Simulation summary

1. BaSn3Te4 (space group Pm-3m): PBEsol (remark: doubtful: the cell and its end members may not have kept one structure) energy of mixing from SnTe and BaTe in the Fm-3m structure 88.17 meV/atom
2. BaSnTe$_{2}$ (space group No. 123): PBEsol (remark: doubtful: the cell and its end members may not have kept one structure) energy of mixing from SnTe and BaTe in the Fm-3m structure 104.7 meV/atom